Calculated properties

Crystal, Symmetry, Case, Theory, Remark, Result
Zr4V3N7, "R3m, no. 160", "Sc dopant on a Zr site (site 2 of 4), doped with 25% scandium", SOGGA11, -, DOS within ~0.4 eV of EF 0.529 states/eV per atom
Ga3Al3N5P, Pm, "neutral Ga vacancy (site 2 of 3), 24-atom cell", PBEsol, doubtful, net magnetic moment of the simulation cell (spin only) 0.476 Bohr magnetons; highest spin moment of any atom 0.230 Bohr magnetons
Sc4ZnPt7, "C2, no. 5", dopants far apart, PET-MAD-S 1.6 (machine-learned potential), -, pair association energy (negative favors association) -0.163 eV
NaGaAs, "C2/m, no. 12", -, HSE06, -, theoretical widest DOS gap near the Fermi level EF 0.658 eV; theoretical electronic gap between occupied and empty levels 0.658 eV
Sr2CaLaNi8, "R3m, no. 160", -, r²SCAN, -, DOS within ~0.4 eV of EF 0.731 states/eV per atom; excess enthalpy over a mechanical mixture of R3m Ca3LaNi8 and R3m Sr3LaNi8 7.164 meV atom⁻¹
Si2N2O, "Cmc2_1, no. 36", "vanadium dopant on a Si site, on 1 of 16 sublattice sites", TPSS, doubtful: it includes the strain energy of another functional's geometry, substitution energy E_sub 2.26 eV
CsKC2, Pnma, -, HSE06, -, formation energy from the elements 0.24 eV per atom
Mg3BN3, "P6_3/m, no. 176", -, PET-OMat-S (machine-learned potential), -, C44 86.33 GPa; isotropic Poisson ratio (VRH) 0.228; longitudinal sound velocity vl (polycrystalline) 9.199 km/s; transverse acoustic velocity vT in polycrystalline form 5.459 km/s; Debye characteristic temperature from elastic data 826.2 K
Cd3Zn2Se2Te3, "Cm, no. 8", "In dopant on a Cd site (next to 4 Se), on 1 of 9 sublattice sites", HSE06, doubtful, net magnetic moment of the simulation cell (spin only) 0.500 Bohr magnetons; highest spin moment of any atom 0.131 Bohr magnetons
Mg2Zn3SSe4, "Cm, no. 8", "(010)-oriented surface, 8.1 Å thick", MS1, -, theoretical Eg^dir 2.879 eV
CdSnZnO3, P21/m, "(010) surface, 6.6 Å film", HISS, doubtful: it includes the strain energy of another functional's geometry, γ_surf 0.60 J/m^2
V3Cr2Al2, R-3m, -, r²SCAN, doubtful, DOS within ~0.2 eV of EF 0.634 states/eV per atom; spin polarization near the Fermi level 49.50 %; highest spin moment of any atom 2.390 Bohr magnetons